- interstitial C near the interface of SiO2 on the polar faces of 4H-SiC, 6.1 Å into the 4H-SiC from interface 2, the C face, (000-1), of 4H-SiC against SiO2, bonded to 1 C + 2 Si at charge +2, bonded to 4 Si at charge -2: TASK (remark: one site in one model; a lower state of another sort isn't counted; the defect moves or rebonds away from this site; the same calculation in HSE06 missed its lab check) Hubbard U of the defect level, U_eff, with q = 0 as the middle charge state 1.01 eV, Hubbard U of the defect level, U_eff, with q = -1 as the middle charge state -0.07 eV